{"compound": "MoNb₂O₆", "space_group": "No. 136", "method": "r2SCAN", "cell length a [Å]": 4.923, "cell length c [Å]": 8.583, "mass density [g/cc]": 6.032, "mean nearest-neighbour distance [Å]": 2.016, "shortest Mo–X distance (X in the first shell) [Å]": 2.058, "longest center-to-vertex distance in the Mo coordination polyhedron [Å]": 2.095}
{"compound": "ScSbTe₃", "space_group": "No. 71", "system": "external pressure of 4 GPa", "method": "PET-OMAD-S (machine-learned potential)", "atomic volume [Å³/atom]": 27.1}